{"formula": "Al₄TeSeS₂", "sg": "P3m1, No. 156", "case": "sulfur-site phosphorus (site 1 of 2), 1 of 8 replaced", "xc": "PBE+D3(BJ)", "remark": "doubtful", "net spin magnetization integrated over the cell [Bohr magnetons]": 0.313, "maximum atom-resolved spin moment [Bohr magnetons]": 0.058}
{"formula": "β-Ge3N4", "sg": "P63/m", "case": "neutral Ge vacancy, 28-atom cell", "xc": "DFT (PBEsol)", "net spin magnetization integrated over the cell [Bohr magnetons]": 4.001}
{"formula": "Hf₂N₂ClBr", "sg": "R3m, No. 160", "case": "neutral vacancy on the hafnium sublattice (site 2 of 2), 24-atom simulation cell", "xc": "PBE+D3(BJ)", "remark": "doubtful", "net spin magnetization integrated over the cell [Bohr magnetons]": 1.999}
{"formula": "iron orthoniobate", "sg": "F222, No. 22", "case": "iron-site tin, 1 of 8 replaced", "xc": "DFT (r2SCAN)", "remark": "doubtful: the moment doesn't fit the electron count, so bands are partly filled on this k-mesh", "net spin magnetization integrated over the cell [Bohr magnetons]": 4.444, "maximum atom-resolved spin moment [Bohr magnetons]": 3.839}
{"formula": "hexagonal lithium peroxide", "sg": "P6₃/mmc, No. 194", "case": "neutral vacancy on the lithium sublattice (site 1 of 2), 32-atom simulation cell", "xc": "DFT (r2SCAN)", "net spin magnetization integrated over the cell [Bohr magnetons]": 1, "maximum atom-resolved spin moment [Bohr magnetons]": 0.067}
{"formula": "ordered W₀.₅Mo₀.₅Se₂", "sg": "P-6m2, No. 187", "case": "neutral vacancy on the tungsten sublattice, 24-atom simulation cell", "xc": "DFT (r2SCAN)", "remark": "doubtful: the moment doesn't fit the electron count, so bands are partly filled on this k-mesh", "net spin magnetization integrated over the cell [Bohr magnetons]": 1.857, "maximum atom-resolved spin moment [Bohr magnetons]": 0.236}
{"formula": "hexagonal CsMgCl3", "sg": "P63/mmc", "case": "neutral Cs interstitial, 30-atom cell", "xc": "DFT (LDA)", "net spin magnetization integrated over the cell [Bohr magnetons]": 0.930, "maximum atom-resolved spin moment [Bohr magnetons]": 0.411}
{"formula": "In₂Si₂₅C₂₇", "sg": "Imm2, No. 44", "case": "pair arrangement: intermediate", "xc": "DFT (r2SCAN)", "remark": "doubtful: the moment doesn't fit the electron count, so bands are partly filled on this k-mesh", "net spin magnetization integrated over the cell [Bohr magnetons]": 0.729, "maximum atom-resolved spin moment [Bohr magnetons]": 0.094}
{"formula": "ordered Sn₀.₅Si₀.₅O₂", "sg": "P-42₁m, No. 113", "case": "neutral vacancy on the tin sublattice, 24-atom simulation cell", "xc": "DFT (PBEsol)", "remark": "doubtful: the cell isn't fully relaxed", "net spin magnetization integrated over the cell [Bohr magnetons]": 2.399, "maximum atom-resolved spin moment [Bohr magnetons]": 0.366}
{"formula": "Hf2ZrS5Se", "sg": "P3m1", "case": "Sb substituting for Se, 1 in 4", "xc": "r2SCAN+D3(BJ)", "remark": "doubtful: the moment doesn't fit the electron count, so bands are partly filled on this k-mesh", "net spin magnetization integrated over the cell [Bohr magnetons]": 0.556, "maximum atom-resolved spin moment [Bohr magnetons]": 0.137}
{"formula": "rock-salt gallium(III) nitride", "sg": "Fm-3m, No. 225", "case": "neutral interstitial nitrogen, 32-atom simulation cell", "xc": "DFT (PBEsol)", "remark": "doubtful: the moment doesn't fit the electron count, so bands are partly filled on this k-mesh", "net spin magnetization integrated over the cell [Bohr magnetons]": 0.555, "maximum atom-resolved spin moment [Bohr magnetons]": 0.053}
{"formula": "Ga2SeS", "sg": "P3m1", "case": "Cd substituting for Ga (site 4 of 4), 1 in 16", "xc": "PBE+D4", "remark": "doubtful", "net spin magnetization integrated over the cell [Bohr magnetons]": 0.029, "maximum atom-resolved spin moment [Bohr magnetons]": 0.003}
{"formula": "ordered MoS₀.₅Se₁.₅", "sg": "Imm2, No. 44", "case": "neutral vacancy on the molybdenum sublattice (next to 4 S and 2 Se), 24-atom simulation cell", "xc": "rev-vdW-DF2", "remark": "doubtful: the moment doesn't fit the electron count, so bands are partly filled on this k-mesh", "net spin magnetization integrated over the cell [Bohr magnetons]": 1.641, "maximum atom-resolved spin moment [Bohr magnetons]": 0.292}
{"formula": "ordered Zr₀.₂₅Ti₀.₇₅O₂", "sg": "Cm, No. 8", "case": "oxygen-site chlorine (site 1 of 8), 1 of 24 replaced", "xc": "DFT (PBEsol)", "remark": "doubtful", "net spin magnetization integrated over the cell [Bohr magnetons]": 0.329, "maximum atom-resolved spin moment [Bohr magnetons]": 0.064}
{"formula": "Zr₂GeSiO₈", "sg": "Cmm2, No. 35", "case": "neutral vacancy on the zirconium sublattice (site 2 of 2), 24-atom simulation cell", "xc": "PBE+rVV10L", "net spin magnetization integrated over the cell [Bohr magnetons]": 3.91, "maximum atom-resolved spin moment [Bohr magnetons]": 0.466}
{"formula": "3C-silicon carbide", "sg": "F-43m, No. 216", "case": "silicon-site indium, 1 of 27 replaced", "xc": "PBE+D3", "remark": "doubtful: the moment doesn't fit the electron count, so bands are partly filled on this k-mesh", "net spin magnetization integrated over the cell [Bohr magnetons]": 0.724, "maximum atom-resolved spin moment [Bohr magnetons]": 0.056}
{"formula": "RbLaRu₂O₆", "sg": "P4/mmm, No. 123", "case": "neutral vacancy on the oxygen sublattice (site 3 of 3), 30-atom simulation cell", "xc": "DFT (PBE)", "remark": "doubtful", "net spin magnetization integrated over the cell [Bohr magnetons]": 2.292, "maximum atom-resolved spin moment [Bohr magnetons]": 1.495}
{"formula": "HfZrGeTiO8", "sg": "I-4", "case": "neutral Ge vacancy, 60-atom cell", "xc": "DFT (PBE)", "net spin magnetization integrated over the cell [Bohr magnetons]": 4, "maximum atom-resolved spin moment [Bohr magnetons]": 0.742}
{"formula": "Na₂Cu₂TeO₆", "sg": "C2/m, No. 12", "case": "tellurium-site tantalum, 1 of 4 replaced", "xc": "hybrid DFT (HSE06)", "net spin magnetization integrated over the cell [Bohr magnetons]": 1, "maximum atom-resolved spin moment [Bohr magnetons]": 0.734}
{"formula": "Ba2ZrPbO6", "sg": "Fm-3m", "case": "La substituting for Ba, 1 in 8", "xc": "DFT (PBE)", "remark": "doubtful: the moment doesn't fit the electron count, so bands are partly filled on this k-mesh", "net spin magnetization integrated over the cell [Bohr magnetons]": 0.630, "maximum atom-resolved spin moment [Bohr magnetons]": 0.026}
{"formula": "MgZn5O6", "sg": "Cm", "case": "neutral Zn vacancy (site 5 of 5), 36-atom cell", "xc": "DFT (PBEsol)", "remark": "doubtful: the moment doesn't fit the electron count, so bands are partly filled on this k-mesh", "net spin magnetization integrated over the cell [Bohr magnetons]": 1.845, "maximum atom-resolved spin moment [Bohr magnetons]": 0.232}
{"formula": "magnesium metavanadate", "sg": "C2/m, No. 12", "case": "neutral magnesium antisite on the vanadium site, 27-atom simulation cell", "xc": "DFT (PBE)", "remark": "doubtful", "net spin magnetization integrated over the cell [Bohr magnetons]": 3.001}
{"formula": "Ga₂AlN₃", "sg": "P3m1, No. 156", "case": "neutral interstitial nitrogen, 36-atom simulation cell", "xc": "DFT (LDA)", "net spin magnetization integrated over the cell [Bohr magnetons]": 1, "maximum atom-resolved spin moment [Bohr magnetons]": 0.493}
{"formula": "nickel monoxide", "sg": "R-3m, No. 166", "case": "nickel-site bismuth, doped at 1 in 14, biaxially strained by -3% in the (0001) plane", "xc": "DFT (PBE)", "remark": "doubtful: the moment doesn't fit the electron count, so bands are partly filled on this k-mesh", "net spin magnetization integrated over the cell [Bohr magnetons]": 2.084, "maximum atom-resolved spin moment [Bohr magnetons]": 1.317}